Computed values

1. tetragonal AgGaO4Zn2 [I-42m], electrons in the conduction band: r2SCAN with spin–orbit coupling (remark: The undoped crystal's own electrons and holes change the coefficient by 10 μV/K or more up to 10¹⁸ per cm³ at 600 K and up to 10¹⁹ at 900 K, and the second set's often at heavier doping and lower temperature too. Those values hang on the gap, and on giving electrons and holes the same relaxation time. r2SCAN usually makes a gap too narrow. HSE06 gives these bands a gap of 1.60 eV) maximum power factor per unit relaxation time (PF/τ) at 300 K 1.7 ×10¹⁰ W/(m K² s), maximum power factor per unit relaxation time (PF/τ) at 600 K 4.7 ×10¹⁰ W/(m K² s), maximum power factor per unit relaxation time (PF/τ) at 900 K 8.6 ×10¹⁰ W/(m K² s)
2. cubic O7Pt2Y2 [Fd-3m], p-type conduction: r2SCAN with spin–orbit coupling (remark: The holes are so heavy that they may hop rather than move in bands, which the calculation assumes) maximum power factor per unit relaxation time (PF/τ) at 300 K 12 ×10¹⁰ W/(m K² s), maximum power factor per unit relaxation time (PF/τ) at 600 K 17 ×10¹⁰ W/(m K² s), maximum power factor per unit relaxation time (PF/τ) at 900 K 19 ×10¹⁰ W/(m K² s)
3. orthorhombic AgRb2S4V [Fddd], p-type conduction: HSE06 with spin–orbit coupling maximum power factor per unit relaxation time (PF/τ) at 300 K 12 ×10¹⁰ W/(m K² s), maximum power factor per unit relaxation time (PF/τ) at 600 K 28 ×10¹⁰ W/(m K² s), maximum power factor per unit relaxation time (PF/τ) at 900 K 41 ×10¹⁰ W/(m K² s)
4. tetragonal AgBiMo2O8 [I-4m2], p-type conduction: r2SCAN with spin–orbit coupling maximum power factor per unit relaxation time (PF/τ) at 300 K 7.4 ×10¹⁰ W/(m K² s), maximum power factor per unit relaxation time (PF/τ) at 600 K 7.7 ×10¹⁰ W/(m K² s), maximum power factor per unit relaxation time (PF/τ) at 900 K 6.4 ×10¹⁰ W/(m K² s)
5. SmOBr [P4/nmm], holes: r2SCAN with spin–orbit coupling maximum power factor per unit relaxation time (PF/τ) at 300 K 12 ×10¹⁰ W/(m K² s), maximum power factor per unit relaxation time (PF/τ) at 600 K 27 ×10¹⁰ W/(m K² s), maximum power factor per unit relaxation time (PF/τ) at 900 K 39 ×10¹⁰ W/(m K² s)
6. monoclinic AsBaS3 [P21/c], electrons in the conduction band: r2SCAN with spin–orbit coupling maximum power factor per unit relaxation time (PF/τ) at 300 K 13 ×10¹⁰ W/(m K² s), maximum power factor per unit relaxation time (PF/τ) at 600 K 17 ×10¹⁰ W/(m K² s), maximum power factor per unit relaxation time (PF/τ) at 900 K 16 ×10¹⁰ W/(m K² s)
7. tetragonal HgSe2Zn [I-42d], p-type conduction: HSE06 with spin–orbit coupling peak relaxation-time-normalized power factor at 300 K with S at least 100 μV K⁻¹ in absolute value 6.0 ×10¹⁰ W/(m K² s), peak relaxation-time-normalized power factor at 600 K with S at least 100 μV K⁻¹ in absolute value 23 ×10¹⁰ W/(m K² s)
8. GaRhS3 [Pnma], electrons: HSE06 with spin–orbit coupling maximum power factor per unit relaxation time (PF/τ) at 300 K 26 ×10¹⁰ W/(m K² s), maximum power factor per unit relaxation time (PF/τ) at 600 K 52 ×10¹⁰ W/(m K² s), maximum power factor per unit relaxation time (PF/τ) at 900 K 61 ×10¹⁰ W/(m K² s)
9. orthorhombic Bi2Ga4O9 [Pbam], p-type conduction: r2SCAN with spin–orbit coupling maximum power factor per unit relaxation time (PF/τ) at 300 K 20 ×10¹⁰ W/(m K² s), maximum power factor per unit relaxation time (PF/τ) at 600 K 23 ×10¹⁰ W/(m K² s), maximum power factor per unit relaxation time (PF/τ) at 900 K 22 ×10¹⁰ W/(m K² s)
10. monoclinic AgGaTe3Zn [Cm], electrons in the conduction band: r2SCAN with spin–orbit coupling (remark: The undoped crystal's own electrons and holes change the coefficient by 10 μV/K or more up to 10¹⁸ per cm³ at 600 K and up to 10¹⁹ at 900 K, and the second set's often at heavier doping and lower temperature too. Those values hang on the gap, and on giving electrons and holes the same relaxation time. r2SCAN usually makes a gap too narrow. HSE06 gives these bands a gap of 0.83 eV) maximum power factor per unit relaxation time (PF/τ) at 300 K 5.4 ×10¹⁰ W/(m K² s), maximum power factor per unit relaxation time (PF/τ) at 600 K 18 ×10¹⁰ W/(m K² s), maximum power factor per unit relaxation time (PF/τ) at 900 K 33 ×10¹⁰ W/(m K² s)
11. Pd2As [Cmc21], electrons: r2SCAN with spin–orbit coupling (remark: The undoped crystal's own electrons and holes change the coefficient by 10 μV/K or more up to 10²¹ per cm³ at 300 K, up to 10²¹ at 600 K and up to 10²¹ at 900 K, and the second set's often at heavier doping and lower temperature too. Those values hang on the overlap, and on giving electrons and holes the same relaxation time. r2SCAN can close a real gap. HSE06 gives these bands no gap) maximum power factor per unit relaxation time (PF/τ) at 300 K 0.97 ×10¹⁰ W/(m K² s), maximum power factor per unit relaxation time (PF/τ) at 600 K 0.52 ×10¹⁰ W/(m K² s), maximum power factor per unit relaxation time (PF/τ) at 900 K 0.35 ×10¹⁰ W/(m K² s)
12. tetragonal Pb3SnTe4 [P4/mmm], electrons in the conduction band: HSE06 with spin–orbit coupling peak relaxation-time-normalized power factor at 300 K with S at least 100 μV K⁻¹ in absolute value 3.5 ×10¹⁰ W/(m K² s), peak relaxation-time-normalized power factor at 600 K with S at least 100 μV K⁻¹ in absolute value 15 ×10¹⁰ W/(m K² s), peak relaxation-time-normalized power factor at 900 K with S at least 100 μV K⁻¹ in absolute value 51 ×10¹⁰ W/(m K² s)
13. K2CuVSe4 [Fddd], electrons: r2SCAN with spin–orbit coupling (remark: The undoped crystal's own electrons and holes change the coefficient by 10 μV/K or more up to 10¹⁹ per cm³ at 900 K, and the second set's often at heavier doping and lower temperature too. Those values hang on the gap, and on giving electrons and holes the same relaxation time. r2SCAN usually makes a gap too narrow. HSE06 gives these bands a gap of 1.89 eV) maximum power factor per unit relaxation time (PF/τ) at 300 K 9.5 ×10¹⁰ W/(m K² s), maximum power factor per unit relaxation time (PF/τ) at 600 K 16 ×10¹⁰ W/(m K² s), maximum power factor per unit relaxation time (PF/τ) at 900 K 18 ×10¹⁰ W/(m K² s)
14. tetragonal O4SiZn2 [I-42m], p-type conduction: HSE06 with spin–orbit coupling maximum power factor per unit relaxation time (PF/τ) at 300 K 11 ×10¹⁰ W/(m K² s), maximum power factor per unit relaxation time (PF/τ) at 600 K 27 ×10¹⁰ W/(m K² s), maximum power factor per unit relaxation time (PF/τ) at 900 K 39 ×10¹⁰ W/(m K² s)
15. orthorhombic GeNa2Zn [Cmcm], p-type conduction: r2SCAN with spin–orbit coupling (remark: The undoped crystal's own electrons and holes change the coefficient by 10 μV/K or more up to 10²⁰ per cm³ at 300 K, up to 10²⁰ at 600 K and up to 10²⁰ at 900 K, and the second set's often at heavier doping and lower temperature too. Those values, of which some even have their sign reversed, hang on the overlap, and on giving electrons and holes the same relaxation time. r2SCAN can close a real gap. HSE06 gives these bands no gap) maximum power factor per unit relaxation time (PF/τ) at 300 K 2.2 ×10¹⁰ W/(m K² s), maximum power factor per unit relaxation time (PF/τ) at 600 K 11 ×10¹⁰ W/(m K² s), maximum power factor per unit relaxation time (PF/τ) at 900 K 25 ×10¹⁰ W/(m K² s)
16. rhombohedral SSb2Se2 [R-3m], p-type conduction: HSE06 with spin–orbit coupling peak relaxation-time-normalized power factor at 300 K with S at least 100 μV K⁻¹ in absolute value 1.6 ×10¹⁰ W/(m K² s)
17. orthorhombic MoO8V2 [Cmm2], electrons in the conduction band: r2SCAN with spin–orbit coupling (remark: The undoped crystal's own electrons and holes change the coefficient by 10 μV/K or more up to 10¹⁸ per cm³ at 900 K, and the second set's often at heavier doping and lower temperature too. Those values hang on the gap, and on giving electrons and holes the same relaxation time. r2SCAN usually makes a gap too narrow. HSE06 gives these bands a gap of 2.12 eV) maximum power factor per unit relaxation time (PF/τ) at 300 K 8.3 ×10¹⁰ W/(m K² s), maximum power factor per unit relaxation time (PF/τ) at 600 K 21 ×10¹⁰ W/(m K² s), maximum power factor per unit relaxation time (PF/τ) at 900 K 29 ×10¹⁰ W/(m K² s)
18. Ca(PF6)F [P-1], electrons: HSE06 with spin–orbit coupling maximum power factor per unit relaxation time (PF/τ) at 300 K 3.3 ×10¹⁰ W/(m K² s), maximum power factor per unit relaxation time (PF/τ) at 600 K 9.1 ×10¹⁰ W/(m K² s), maximum power factor per unit relaxation time (PF/τ) at 900 K 16 ×10¹⁰ W/(m K² s)
19. SrSiTeO6 [P312], electrons: HSE06 with spin–orbit coupling maximum power factor per unit relaxation time (PF/τ) at 300 K 3.1 ×10¹⁰ W/(m K² s), maximum power factor per unit relaxation time (PF/τ) at 600 K 8.4 ×10¹⁰ W/(m K² s), maximum power factor per unit relaxation time (PF/τ) at 900 K 15 ×10¹⁰ W/(m K² s)
20. wurtzite AlP [P63mc], p-type conduction: HSE06 with spin–orbit coupling peak relaxation-time-normalized power factor at 300 K with S at least 100 μV K⁻¹ in absolute value 7.9 ×10¹⁰ W/(m K² s)
21. monoclinic Ba2GeSe2Te2 [P21/m], electrons in the conduction band: r2SCAN with spin–orbit coupling (remark: The undoped crystal's own electrons and holes change the coefficient by 10 μV/K or more up to 10¹⁸ per cm³ at 900 K, and the second set's often at heavier doping and lower temperature too. Those values hang on the gap, and on giving electrons and holes the same relaxation time. r2SCAN usually makes a gap too narrow. HSE06 gives these bands a gap of 1.42 eV) maximum power factor per unit relaxation time (PF/τ) at 300 K 8.8 ×10¹⁰ W/(m K² s), maximum power factor per unit relaxation time (PF/τ) at 600 K 17 ×10¹⁰ W/(m K² s), maximum power factor per unit relaxation time (PF/τ) at 900 K 25 ×10¹⁰ W/(m K² s)
22. hexagonal Ba3N2Sb2Sr3 [P63/mmc], p-type conduction: HSE06 with spin–orbit coupling maximum power factor per unit relaxation time (PF/τ) at 300 K 3.1 ×10¹⁰ W/(m K² s), maximum power factor per unit relaxation time (PF/τ) at 600 K 10 ×10¹⁰ W/(m K² s), maximum power factor per unit relaxation time (PF/τ) at 900 K 17 ×10¹⁰ W/(m K² s)
23. triclinic Al2Cs2O9P2 [P-1], electrons in the conduction band: r2SCAN with spin–orbit coupling maximum power factor per unit relaxation time (PF/τ) at 300 K 2.8 ×10¹⁰ W/(m K² s), maximum power factor per unit relaxation time (PF/τ) at 600 K 7.9 ×10¹⁰ W/(m K² s), maximum power factor per unit relaxation time (PF/τ) at 900 K 14 ×10¹⁰ W/(m K² s)
24. CaLaGaO4 [Pnma], holes: HSE06 with spin–orbit coupling (remark: The holes are so heavy that they may hop rather than move in bands, which the calculation assumes) maximum power factor per unit relaxation time (PF/τ) at 300 K 9.6 ×10¹⁰ W/(m K² s), maximum power factor per unit relaxation time (PF/τ) at 600 K 12 ×10¹⁰ W/(m K² s), maximum power factor per unit relaxation time (PF/τ) at 900 K 12 ×10¹⁰ W/(m K² s)